First-principles data

intermetallic MgYAuAg, (110)-oriented film, around 7 angstroms thick, outermost silver swapped out for mercury | HSEsol | density of states within about 0.2 eV of the Fermi level: 0.579 states/eV per atom
intermetallic Co$_3$Ag$_2$Al (C2/m, #12) | PBEsol | density of states within about 0.2 eV of the Fermi level: 0.867 states/eV per atom | spin polarisation near the Fermi level: -58.67 % | largest spin moment on one atom: 1.696 μB